DFT results

At the HSE06 hybrid DFT level, the F-Mg pair (FO–MgSi) in α-quartz SiO2 (space group P3221) (μ_tot(q = 0) = 1 μB, μ_tot(q = -1) = 0 μB) (remark: such values missed their lab check) shows a relaxation energy (charge 0, from the geometry of charge -1) of 0.96 eV, a Huang Rhys factor (charge 0, from the geometry of charge -1) of 32, an effective phonon energy (charge 0, along the 0/-1 configuration coordinate) of 21 meV, a relaxation energy (charge -1, from the geometry of charge 0) of 1.57 eV, a Huang Rhys factor (charge -1, from the geometry of charge 0) of 56 and an effective phonon energy (charge -1, along the 0/-1 configuration coordinate) of 23 meV.

At the r2SCAN on HSE06 geometries level, Cl on O's site next to Sc on Zr's site in monoclinic ZrO2 (space group P21/c) (charge -1, spin 1/2, on the O site with 3 Zr at a mean 2.09 Å, about C1 symmetry, nucleus: Zr with 7 O at 2.05 to 2.30 Å, 3.29 Å from the atom with the most spin) (remark: not checked against measurements) shows a quadrupole coupling eQVzz/h of ⁹¹Zr of -21.1 MHz.

According to DD-RSH-CAM, an interstitial Cr atom (Cr_{i}) in ordered Hf0.5Zr0.5O2 (space group P21) (ordered alloy) (remark: a lower state may be missing; less sure for a partly filled d or f shell; this method missed its lab check) has a transition level above valence band (+1/0) of 5.42 eV and a transition level below conduction band (+1/0) of 1.30 eV.

According to r2SCAN molecular dynamics, one impact of a neutral 25 eV Xe atom on fluorinated monoclinic HfO2(-111), with 18.3 F per nm² (incident along the normal, aimed at a point 0.1 Å from the highest Hf atom, on a line that passes 0.54 Å from F 1.8 Å above the top and 0.10 Å from Hf at the top, slab at 0 K, depths below the host's highest atom, negative above it) (remark: the total energy wasn't well conserved; one trajectory, not a mean) has a kinetic energy of the slab (at 1.3 fs) of 0.00 eV, a kinetic energy of the slab (at 11.6 fs) of 0.00 eV, a kinetic energy of the slab (at 22.3 fs) of 0.04 eV, a kinetic energy of the slab (at 33.2 fs) of 1.20 eV, a kinetic energy of the slab (at 47.1 fs) of 8.26 eV and a kinetic energy of the slab (at 63.7 fs) of 8.57 eV.

According to PBEsol ΔSCF on r2SCAN+rVV10 geometries, a surface S atom (bonded to 2 H and Zn; donating an H bond to Cl, donating an H bond to S; level with the adsorbate-free surface's top heavy atom) beside reacted HCl (split into Cl (on Zn) and H (on S)) on zinc-blende ZnS(110) surface with one H2S for every top-layer Zn, a third of them dissociated into SH and H (adsorbed at an areal density of 0.82/nm²) (remark: its lab check passed, but had no case like this; the surface is metastable, as it has a lower form; other products may be lower) has a core-level S 2p3/2 binding energy (from the vacuum level of the adsorbate-free surface, calibrated to one measured line) of 168.53 eV and a core-level S 2p3/2 binding-energy shift (relative to the substrate's own line) of 2.06 eV.

At the RPBE//rev-vdW-DF2 level, the reaction MoOF4* → MoOF3* + F* on Mo(110) precovered with 23.2 B per nm² (1.12 nm² cell) (remark: DFT didn't follow the whole path) shows an activation barrier from the adsorbed reactant of 0.22 eV and an energy of the transition state relative to the gas-phase reactant of 0.27 eV.

According to ωB97M-V/C-PCM//B3LYP-D4, the aqueous cleavage of the Si-O bond of SiF3-OSiF3 (a cluster model of SiO2) by H3PO4 (3 further explicit waters, etchant at 1 mol/L, associative path) (remark: this method missed its lab check; the change with temperature is unreliable) has a log10 of the Eyring rate per bond in s⁻¹ (80 °C, 1 mol/L of etchant) of 5.6 and a log10 of the Eyring rate per bond in s⁻¹ (160 °C, 1 mol/L of etchant) of 4.9.

According to GGA-PBEsol, the band of the bend of NH bonded to two Si (the highest in wavenumber of 3 such; one mode per cell) at the reacting site before the step N-HfCl3* + NH3 → N-HfCl2(NH2)* + HCl (earlier: HfCl4 binds at N-H and loses Cl as HCl) on (0001)-oriented β-Si3N4 with 6.0 NH2 and 6.0 NH surface species per nm² (cell covering 1.5 square nanometres) (remark: not checked against measurements; rough, from few k-points) has an infrared intensity (per cell, summed over both in-plane directions) of 140 km/mol.